Calculated properties

We ran GGA-PBEsol on the NaRuBi₂O₆(001) surface (space group P2₁/c, #14) (12.0 Å film) (remark: not the ground state) and found that its surface formation energy is 0.77 J/m².